First-principles data

According to r²SCAN on r²SCAN+rVV10 geometries, an N atom (in H3N2; bonded to 2 H and N, and to Cu of the surface) of the adsorbed product of the step N2H4 → NHNH2* + H* (N2H4 dissociates at a bond to H) on pristine copper (100) substrate (adsorbate coverage of 0.99 per nm²) (remark: the product may have lower forms) has a ground-state QTAIM charge of N of -0.81 e, an atoms-in-molecules (AIM) charge on N with the core vacancy present and its charge counted of -0.99 e and an adsorbate's uptake of Bader electrons in response to core ionisation (overstates the charge transfer) of 0.54.
According to transition-state theory on rev-vdW-DF2//r²SCAN+rVV10, the reaction O-H* + ZrCp(NMe2)3 → O-Zr(C5H5)(NMe2)2* + HNMe2 (first ligand exchange) on hydroxylated monoclinic ZrO2(-111) with 2.3 singly coordinated (terminal) OH, 2.3 bridging OH and 2.3 H2O per nm² (1.33 nm² surface cell) (remark: r2SCAN+rVV10 missed its lab check on barriers; a lower path may exist) has a log10 k (s⁻¹) for barrier crossing from the adsorbed state, 100 °C of 10.6, a log10 k (s⁻¹) for barrier crossing from the adsorbed state, 200 °C of 11.2, a log10 k (s⁻¹) for barrier crossing from the adsorbed state, 300 °C of 11.6 and a log10 k (s⁻¹) for barrier crossing from the adsorbed state, 400 °C of 11.9.